Computed values

amorphous In-Zn-O with In:Zn = 5:1, O atom (bonded to 2 In and 1 Zn; 2.79 Å from the defect) at an O vacancy (charge +2; the missing O was bonded to 2 In and 2 Zn; nearest metals Zn at 2.3 Å, In at 2.4 Å, In at 2.4 Å, Zn at 2.7 Å and In at 3.8 Å) by DFT (r2SCAN) (remark: such values missed their lab check; a learned potential made the glass) → quadrupole coupling C_Q of ¹⁷O 4.79 MHz, field-gradient asymmetry η 0.45
SiH2I2(ads) → SiHI2(ads) + H(ads) on Si-terminated IrSi(011), axes b < a < c, at an F precoverage of 5.1 nm⁻², lateral cell area: 1.57 nm² by r2SCAN+rVV10//rev-vdW-DF2 (remark: the same calculation in rev-vdW-DF2 missed its lab check on clean surfaces' barriers; the saddle is mainly another motion than the bond's breaking) → reverse activation barrier from the separately adsorbed products 2.09 eV
α-alumina, P interstitial (P_i) by r2SCAN with HSE06 band edges (remark: a lower state may be missing; an unsure finite-size correction; such peaks were too low in GaN) → emission peak if radiative (electron capture at charge +4) 3.73 eV
intermediate structure in the gas-phase conversion of IrCl3 and SiH2Cl2 into Ir(SiH2Cl)Cl4 by oxidative addition, triplet, with both the old and the new bonds, off the path by ωB97X-D3(BJ) → Si-Cl distance (bond that the reaction breaks) 2.07 Å, Si-Cl Mayer bond order (bond that the reaction breaks) 1.05, Ir-Si distance (bond that the reaction forms) 2.58 Å, Ir-Si Mayer bond order (bond that the reaction forms) 0.30, Ir-Cl distance (bond that the reaction forms) 2.56 Å, Ir-Cl Mayer bond order (bond that the reaction forms) 0.30
non-crystalline In2O3, O atom (bonded to 4 In; 3.46 Å from the defect) at an O vacancy holding one H (charge +1; as H on metal; the missing O was bonded to 3 In; nearest metals In at 2.1 Å, In at 2.2 Å, In at 2.3 Å, In at 3.1 Å and In at 3.2 Å) by HSE06 on r2SCAN geometries (remark: such values missed their lab check; a learned potential made the glass) → quadrupole coupling C_Q of ¹⁷O -2.88 MHz
O vacancy with added H and Cl near the interface of SiO2 on Si(001) (model 2), d_int = 0.8 Å (in Si, from interface #1) by hybrid DFT (HSE06) (remark: one site in one model) → net spin moment (charge state +2) 0.00 μB
gaseous HfCpBr2, name: dibromo(cyclopentadienyl)hafnium by binary-encounter-Bethe (BEB) theory on G0W0 levels//ωB97X-D3(BJ) (remark: not checked against measurements) → total electron-impact ionization cross section at 8 eV 0.234 Å², total electron-impact ionization cross section at 10 eV 0.661 Å², total electron-impact ionization cross section at 12 eV 2.36 Å², total electron-impact ionization cross section at 15 eV 6.12 Å², total electron-impact ionization cross section at 20 eV 11.9 Å², total electron-impact ionization cross section at 30 eV 19.4 Å²
amorphous indium gallium zinc oxide with an atomic ratio of In:Ga:Zn = 10:1:1, O atom (neighbours Zn at 1.92 Å (which has 5 O), In at 2.08 Å (5 O), In at 2.33 Å (6 O), In at 2.34 Å (3 O); 3.54 Å from the defect) at an O vacancy with one H 2.1 Å away (charge -1; as H on metal; the missing O was bonded to 3 In and 1 Zn; the metals nearest to the vacant site are In at 1.6 Å, In at 1.8 Å, Zn at 2.4 Å, In at 2.8 Å and In at 3.5 Å) by LAK on r2SCAN geometries (remark: such values missed their lab check; a learned potential made the glass; it may ionize in a larger cell; metals trap two of the electrons, and in HSE06 such forms are almost never as stable as charge +1) → quadrupole coupling C_Q of ¹⁷O 1.87 MHz, field-gradient asymmetry η 0.35
α-cristobalite SiO2(101) surface with 4.9 single silanol groups per nm², band of the torsion of OH bonded to Ta (the lower in wavenumber of 2 such; one mode per cell) at the reacting site before the step Ta-O-H* + HfCl4 → Ta-O-HfCl3* + HCl (earlier: TaCl5 binds at O-H and loses Cl as HCl, then H2O replaces the grafted group's Cl with OH, releasing HCl (four times)), A_cell = 1.6 nm² by DFT (PBEsol) (remark: not checked against measurements; less sure, as it couples to atoms that were held; rough, from few k-points) → infrared intensity (per cell, summed over both in-plane directions) 57 km/mol
reaction N2H4* → 2 NH2* on Ru(0001) precovered with 1.3 hfac per nm², 1.59 nm² cell, hfac: hexafluoroacetylacetonate by harmonic transition-state theory on optB88-vdW//rev-vdW-DF2 (remark: the same calculation in rev-vdW-DF2 missed its lab check on clean surfaces' barriers) → log10 of the forward rate constant in s⁻¹ (200 °C) 8.7, log10 of the forward rate constant in s⁻¹ (300 °C) 9.6, log10 of the forward rate constant in s⁻¹ (400 °C) 10.2, log10 of the backward rate constant in s⁻¹ (300 °C, per site at unit coverages) -0.7
reaction Rh(EtCp)(cod)* + H* → Rh(cod)* + EtCpH* on Rh(211), EtCpH: 1-ethylcyclopentadiene, cod: 1,5-cyclooctadiene by rev-vdW-DF2 (remark: this method missed its lab check; an adsorbate's ring lies on the surface, and has nearly left its metal; the saddle is only one stage's, and another may be higher; a lower path, on which other bonds change too, may exist; the barrier may be far too high, as the path may not begin at the reactant's lowest pose; DFT didn't follow the whole path) → activation barrier from the separately adsorbed reactants 1.08 eV
crystalline ZnTe (F-43m) containing 6.25 P_Te impurities per hundred Te sites (1.1×10²¹ cm⁻³), periodically repeated neutral impurity, at the pure host's r2SCAN+rVV10 lattice constants, SOC not included by LAK on r2SCAN geometries (remark: not checked against measurements) → band velocity relative to the undoped band's (corrected for the array's band folding, at the Fermi surface) 0.97, spectral weight kept by the unfolded band (at the Fermi surface) 95 %, share of the band on P (at the Fermi surface) 6.1 %, share of the band on the replaced atom before doping (at the Fermi surface) 5.1 %